Simulation summary

formula & space group & case & functional & remark & result \\
\hline
4H-SiC(0001) surface with each topmost Si atom terminated by one H & - & band of the rock of CH3 bonded to Si (mixed with the antisymmetric Si-C stretch of CH3 bonded to Si; the 2nd highest in wavenumber of 3 such; 2 modes per cell) at the reacting site after the step Si-H* + SiMe3(NMe2) → Si-SiMe3* + HNMe2, 1.0 nm² per periodic cell & rev-vdW-DF2 & the product may have lower forms & intensity-weighted average harmonic wavenumber 746 cm-1 \\
Si(100)-(2×1) with the dangling bond of each dimer atom saturated by H & - & band of the bend of SiH bonded to three Si (2 modes per cell) at the reacting site before the step Si-H* + B2H6 → Si-B2H5* + H2, 1.2 nm² per periodic cell & r²SCAN+rVV10 & - & intensity-weighted average harmonic wavenumber 619 cm-1; harmonic frequency with H replaced by D 458 cm-1 \\
SiO$_{2}$(101) (α-cristobalite, 4.9 single silanols/nm²) & - & loss peak (mostly the O-H stretch of weakly hydrogen-bonded OH bonded to Si) in the infrared difference spectrum (after less before, reacting groups only, field normal to the surface, 20 cm-1 line width) of the step Hf-O-H* + AlMe3 → Hf-O-AlMe2* + CH4 (earlier: HfCl4 binds at O-H and loses Cl as HCl, then H2O replaces the grafted group's Cl with OH, releasing HCl (three times)), 1.6 nm² per periodic cell & r²SCAN+rVV10 & such values missed their lab check in r2SCAN+rVV10; the product may have lower forms & harmonic vibrational frequency 3678 cm-1 \\
hydroxylated hexagonal La$_{2}$O$_{3}$(0001) at a coverage of 10.0 OH per nm² & - & band of the bend of OH bonded to Hf and two La (the 2nd highest in wavenumber of 4 such; one mode per cell) at the reacting site before the step O-HfCl3* + H2O → O-HfCl2(OH)* + HCl (earlier: HfCl4 binds at O-H and loses Cl as HCl), 1.2 nm² per periodic cell & rev-vdW-DF2 & such values missed their lab check in r2SCAN+rVV10; one of several forms of this termination & harmonic vibrational frequency 779 cm-1 \\
NH$_{2}$/NH-terminated β-Si$_{3}$N$_{4}$(10$\bar{1}$0) (4.5 NH$_{2}$ nm⁻², 4.5 NH nm⁻²) & - & band of the rock of CH3 bonded to Si (mixed with the antisymmetric Si-C stretch of CH3 bonded to Si; motion of the slab's own bonds; the 3rd highest in wavenumber of 3 such; 2 modes per cell) at the reacting site after the step N-H* + SiMe3(NMe2) → N-SiMe3* + HNMe2, 1.3 nm² per periodic cell & DFT-PBEsol & such values missed their lab check in r2SCAN+rVV10; the product may have lower forms; less sure, as it couples to atoms that were held & intensity-weighted average harmonic wavenumber 649 cm-1 \\
gallium mononitride (GaN) & - & interstitial nitrogen neighboring interstitial nitrogen, charge 0, C1 symmetry, local vibrational mode: the highest of 7 found about its light atoms, shared by the defect's N and N & HSE06 at r²SCAN's lattice & - & harmonic frequency 1652 cm-1 \\
pristine Ru(0001) & - & band of the C-H stretch of CH3 bonded to C (the lower in wavenumber of 2 such; one mode per cell) at the reacting site after the step AlMe2(OiPr) → AlMe(OiPr)* + Me*, 1.0 nm² per periodic cell & DFT-PBEsol & such values missed their lab check in r2SCAN+rVV10; the product may have lower forms & harmonic vibrational frequency 2780 cm-1 \\
zinc monoselenide (ZnSe) & - & zinc-site indium neighboring interstitial hydrogen, charge 0, C3v symmetry, local vibrational mode: the highest of 2, mainly a stretch of In-H & DFT-r2SCAN & - & harmonic frequency 1517 cm-1; harmonic vibrational frequency (64-site supercell, single k-point) 1522 cm-1; ω$_{harm}$ (defect H → D) 1077 cm-1 \\
hafnium zirconate (HfZrO$_{4}$) & #7 & hafnium-site titanium neighboring interstitial hydrogen, polar orthorhombic phase, Hf and Zr in alternate (001) planes, charge -3, C1 symmetry, local vibrational mode: the 3rd highest of 3 & HSE06 at r²SCAN's lattice & - & harmonic frequency 1077 cm-1 \\
Ge(110) surface with all other sites capped by H & - & band of the Ge-H stretch of GeH bonded to three Ge (one mode per cell) beside the reacting site before the step GeH4(g) → GeH3* + H* (at two bonded surface atoms (bare Ge and bare Ge)), 1.4 nm² per periodic cell & r²SCAN+rVV10 & - & harmonic vibrational frequency 2020 cm-1; ν$_{anh}$ (Morse estimate) 1939 cm-1; harmonic frequency with H replaced by D 1438 cm-1 \\
hydroxylated α-Al$_{2}$O$_{3}$(0001) (15.3 bridging OH/nm²) & - & band of the bend of OH bonded to two Al (mixed with the rock of CH3 bonded to Si; the lower in wavenumber of 2 such; 6 modes per cell) at the reacting site before the step O-SiMe3* + TiCl4 → O-TiCl3* + SiMe3Cl (earlier: SiMe3(NMe2) binds at O-H and loses NMe2 as HNMe2), 1.4 nm² per periodic cell & rev-vdW-DF2 & such values missed their lab check in r2SCAN+rVV10 & intensity-weighted average harmonic wavenumber 849 cm-1 \\
pristine Ir(111) & - & band of the antisymmetric Si-C stretch of CH3 bonded to Si (mixed with the rock of CH3 bonded to Si; one mode per cell) at the reacting site after the step SiMe3* → SiMe2* + Me* (earlier: SiMe3(NMe2) dissociates at its bond to NMe2), 1.0 nm² per periodic cell & DFT-PBEsol & such values missed their lab check in r2SCAN+rVV10; the product may have lower forms & harmonic vibrational frequency 637 cm-1 \\
gallium monoarsenide (GaAs) & - & arsenic-on-gallium antisite defect neighboring gallium-site beryllium, charge 0, Cs symmetry, local vibrational mode: the 3rd highest of 3 & HSE06 at r²SCAN's lattice & - & harmonic vibrational frequency (64-site supercell, single k-point) 478 cm-1 \\
pristine Rh(111) & - & loss peak (mostly the Si-H stretch of SiH bonded to three Rh) in the infrared difference spectrum (after less before, reacting groups only, field normal to the surface, 20 cm-1 line width) of the step SiH3* → SiH2* + H* (earlier: SiH4 dissociates at its bond to H), 1.0 nm² per periodic cell & r²SCAN+rVV10 & such values missed their lab check in r2SCAN+rVV10; two H had left the Si atom beforehand, which the equation doesn't show; the product may have lower forms & harmonic vibrational frequency 2167 cm-1 \\
orthorhombic disilicon dinitride oxide (Si$_{2}$N$_{2}$O) & #36 & silicon-site phosphorus neighboring silicon-site phosphorus, charge 0, C1 symmetry, local vibrational mode: the 2nd highest of 2, mostly of atoms other than the defect's P, in a phonon gap & PBEsol at r²SCAN's lattice & its lab check passed, but had no case like this & harmonic frequency 859 cm-1 \\
molybdenite (moly disulfide) & #194 & sulfur-site fluorine neighboring sulfur-site nitrogen, 2H polytype, at the measured lattice, charge 0, C3v symmetry, local vibrational mode: the 2nd highest of 3, 2-fold degenerate & DFT-PBEsol & - & harmonic frequency 608 cm-1 \\
pristine Al(111) & - & band of the antisymmetric deformation of CH3 bonded to N (4 modes per cell) at the reacting site before the step SiMe3* → SiMe2* + Me* (earlier: SiMe3(NMe2) dissociates at its bond to NMe2), 1.1 nm² per periodic cell & r²SCAN+rVV10 & such values missed their lab check in r2SCAN+rVV10 & intensity-weighted average harmonic wavenumber 1480 cm-1; harmonic frequency with H replaced by D 1068 cm-1 \\
2H-tungsten(IV) sulfide & #194 & sulfur-site nitrogen, 2H polytype, at the measured lattice, charge 0, C3v symmetry, local vibrational mode: the 3rd highest of 3, mostly of atoms other than the defect's N, in a phonon gap & DFT-r2SCAN & its lab check passed, but had no case like this & harmonic frequency 198 cm-1 \\
alpha-beryllium monoxide & - & interstitial hydrogen neighboring interstitial hydrogen, charge 0, C3v symmetry, local vibrational mode: the 3rd highest of 3, mainly a rattling of the whole H2 molecule & HSE06 at r²SCAN's lattice & - & harmonic frequency 1196 cm-1 \\
amorphous InGaZnO$_{4}$ with 6.9 OH/nm² & - & band of the rock of SiH3 bonded to O (2 modes per cell) at the reacting site before the step O-H* + O-SiH3* → (O)2SiH2* + H2 (earlier: SiH3(NiPr2) binds at O-H and loses NiPr2 as HNiPr2), 1.2 nm² per periodic cell & r²SCAN+rVV10 & such values missed their lab check in r2SCAN+rVV10; one small patch, and a learned potential made the glass & intensity-weighted average harmonic wavenumber 730 cm-1; harmonic frequency with H replaced by D 560 cm-1 \\
zinc monoxide (ZnO) & - & zinc-site sodium neighboring interstitial lithium, charge 0, Cs symmetry, local vibrational mode: the highest of 2 & RPBE at r²SCAN's lattice & its lab check passed, but had no case like this; the structure may be metastable in r2SCAN & harmonic frequency 650 cm-1 \\
monoclinic hafnium(IV) oxide & - & oxygen-site carbon neighboring hafnium-site yttrium, charge +2, at a 3-fold site of O, C1 symmetry, local vibrational mode: the highest of 2, mainly a stretch of O-C & RPBE at r²SCAN's lattice & its lab check passed, but had no case like this & harmonic frequency 1055 cm-1 \\